Simulation summary

crystal & symmetry & system & theory & remark & result \\
\hline
Sr2MgWO6 & I4/m & - & r²SCAN & - & root mean square displacement (RMSD) of tungsten atoms along a single axis at 0 K 2.6 pm; root mean square displacement (RMSD) of tungsten atoms along a single axis at 300 K 5.3 pm \\
BaPt & P63/mmc & hole-type charge carriers & r2SCAN + spin-orbit coupling & The undoped crystal's own electrons and holes change the coefficient by 10 μV/K or more up to 10²¹ per cm³ at 300 K, up to 10²¹ at 600 K and up to 10²¹ at 900 K, and the second set's often at heavier doping and lower temperature too. Those values, of which some even have their sign reversed, hang on the overlap, and on giving electrons and holes the same relaxation time. HSE06 gives these bands no gap & maximum power factor divided by relaxation time at 300 K 2.5 ×10¹⁰ W/(m K² s); maximum power factor divided by relaxation time at 600 K 7.8 ×10¹⁰ W/(m K² s); maximum power factor divided by relaxation time at 900 K 8.9 ×10¹⁰ W/(m K² s) \\
Ba3Al2P4 & Pnma & - & r2SCAN+rVV10 and r2SCAN & - & band center of the strongest IR absorption 360 cm⁻¹; highest infrared intensity among the vibrational modes 808 km/mol; summed IR intensity ΣI_IR 5318 km/mol; highest longitudinal-optic (LO) polar mode frequency 439 cm⁻¹ \\
PdSeO4 & C2/c & T = 600 K & r²SCAN & - & frequency at which the normalised accumulated lattice thermal conductivity reaches 50% 47 cm⁻¹; frequency at which the normalised accumulated lattice thermal conductivity reaches 90% 213 cm⁻¹ \\